DFT results

1. AlRuF6 [R-3]: DFT-r2SCAN volume 11.4 Å³/atom
2. Tl3Bi2PuSe6 [C2/m, #12]: DFT-HSE06 calculated band gap 1.19 eV